Calculated properties

hcp Ru (112̄4)[11̄00] symmetrical tilt grain boundary containing H, 1.55 solute atoms per nm²; RPBE (remark: the same calculation in r2SCAN missed its lab check); segregation energy from its most stable site in bulk Ru (negative if bound) (most stable site) -0.36 eV